| crystal | symmetry | case | functional | result |
|---|---|---|---|---|
| cadmium indium selenide (CdIn2Se4) | #39 | - | PBEsol | energy of formation -0.52 eV per atom |
| RuCo3Si4 | R3 | -3% uniaxial strain along [1-100] | SevenNet-0 (machine-learned potential) | energy relative to the unstrained cell 6.461 meV/atom; uniaxial stress, positive in tension -6.180 GPa |
| TaW3Si5 | #8 | - | TPSS | density of states within about 0.2 eV of the Fermi level 0.376 states/eV per atom |
| PdPt2Ni3Si6 | P4mm | - | WC | density of states within about 0.4 eV of the Fermi level 0.269 states/eV per atom |